Computed values

1. interstitial H near SiO2 on Si-strained Si0.5Ge0.5(001), depth 2.1 Å in Si0.5Ge0.5 (interface 1), 2-fold Si coordination for q = +1, 1-fold for q = -1: r²SCAN (remark: one site in one model; a metastable level in HSE06; includes a wider rearrangement of the stack; the same calculation in HSE06 missed its lab check) E_t − E_v (+1/0), Si0.5Ge0.5 0.24 eV